Ta3N5 in the amorphous state, reaction Ta-N + CH3OH → Ta-OCH3 + H-N of one molecule with one Ta-N bond, at one 2.2 Å bond picked as typical, with the attacked Ta bonded to 6 N, and the leaving N to 4 Ta at angles of 97°, 112° and 122° to the bond, in the product by r²SCAN+rVV10 (remark: a learned potential made the glass; other bonds change too; the molecule splits at another bond first) => distance between the attacked Ta and the leaving N 3.46 Å, distance from the molecule-derived O to the attacked Ta site 2.08 Å, distance between the attacking molecule's oxygen and the transferring hydrogen 3.08 Å, r(leaving N···transferred H) 1.03 Å